DFT results

Q: What does DFT (PBEsol) give for Al_Si (site 2 of 3) in Ru7Ge2Si5 in P4/mmm (10% Al doping)?
A: The density of electronic states g(E) within roughly 0.4 eV on either side of the Fermi level is 0.180 states/eV per atom.